First-principles data

r²SCAN with a full core hole run on low-density amorphous InGaZnO₄ (5.24 g/cm³), O atom (neighbours In at 2.05 Å (which has 5 O), Zn at 2.06 Å (4 O), Zn at 2.06 Å (4 O), Zn at 2.09 Å (4 O)), no defects, quench #4, broadening = 1 eV, energy calibrated to expt. ZnO peak (remark: not checked against measurements; a learned potential made the glass) finished: O K-edge XANES peak height (absolute cross section, peak 1 of 2) = 1.06 Mb, O K-edge XANES peak height (absolute cross section, 2nd of 2 peaks) = 1.02 Mb